DFT (PBEsol) predicts that Ca<sub>2</sub>MgSi<sub>3</sub> (R-3m, no. 166) has an E<sub>form</sub> of -0.3 eV per atom.
DFT-LDA predicts that MgHg3S2Se2 (R3m) (remark: doubtful: it includes the strain energy of another functional's geometry) has an E<sub>form</sub> of -0.4 eV per atom.
HSE06 hybrid DFT predicts that Ca4MgZnO6 (C2/m) has an E<sub>form</sub> of -2.6 eV per atom.
SOGGA predicts that Pd3WSe5 (R3) has an E<sub>form</sub> of -0.1 eV per atom.
DFT-LDA predicts that NaO2Cl (C2/c) (remark: doubtful: it includes the strain energy of another functional's geometry) has an E<sub>form</sub> of -0.9 eV per atom. Experiment gives NaO2Cl (C2/c) a formation enthalpy of -73.85 kcal/mol (298 K).
WC gives Na<sub>3</sub>As (sodium arsenide) (Pm-3m, no. 221) an E<sub>form</sub> of -0.3 eV per atom. In experiments on Na3As (P63/mmc), the formation enthalpy is -217.7 kJ/mol, or -0.5641 eV/atom.
r2SCAN meta-GGA gives Au$_{2}$CdCe (Fm-3m) (remark: doubtful) an E<sub>form</sub> of -0.7 eV per atom.
HSE06+D3(BJ) gives ZrPtS<sub>2</sub>Se<sub>2</sub> (P3m1, no. 156) (remark: doubtful: it includes the strain energy of another functional's geometry) an E<sub>form</sub> of -1.1 eV per atom.